DFT results

## hexagonal MoSi2(10-11) surface, terminated by half a plane of Si, with Si beneath
r2SCAN results
vacuum work function: 4.65 eV
lab value: MoSi2 (I4/mmm): work function 4.5 eV